Calculated properties

## 3C-SiC [F-43m], vanadium (V, which isn't a vacancy) on Si's site, 3C polytype, charge -1, spin 1, about Td symmetry, nucleus: Si with 4 C at 1.89 Å, 5.34 Å from the atom with the most spin, mean of 12 alike
PBEsol on HSE06 geometries results
remark: not a gapped ground state in this method; the isotropic part lacks core polarization
isotropic ²⁹Si hyperfine parameter A_iso: -0.42 MHz
²⁹Si dipolar hyperfine coupling T (A∥ = a_iso + 2T): -0.06 MHz

## diamond cubic Si [Fd-3m, cubic], (Te_Si + Au_Si) complex, charge +1, spin 1, about C3v symmetry, nucleus: Si with 4 Si at 2.35 to 2.36 Å, 5.92 Å from the atom with the most spin, mean of 6 alike
HSE06 results
remark: the ground state is unsure; the isotropic part lacks core polarization
isotropic ²⁹Si hyperfine parameter A_iso: -10.3 MHz
²⁹Si dipolar hyperfine coupling T (A∥ = a_iso + 2T): -2.32 MHz